Computed values

| crystal | space group | theory | remark | total magnetic moment per atom [μB per atom] |
|---|---|---|---|---|
| Ba1 In2 S2 Te2 | No. 22 | r²SCAN+rVV10 | - | 0.00 |
| As2 Nb1 Ni1 | No. 62 | r2SCAN meta-GGA | - | 0.00 |
| Rb2MnSe3 | Cmcm | r2SCAN meta-GGA | the magnetic order is undecided | 0.50 |
| O17 Pb15 Ti1 | No. 25 | r²SCAN+rVV10 | - | 0.00 |